* Ga7AlS8 (P3m1): rVV10 harmonic mean of the directional hole effective masses 0.399 mₑ
* gold(III) phosphate (#15): r2SCAN+D3(BJ)-ATM theoretical energy gap 2.3 eV